First-principles data

* HfTaB2 (P4/mmm, no. 123), chlorine on the boron site (next to 4 Hf and 2 Ta), on 1 of 16 sublattice sites: PBEsol (remark: doubtful) substitution energy -0.96 eV
* NbSiAs (P4/nmm), (100) surface, 10.4 Å film: PBEsol workfunction 4.51 eV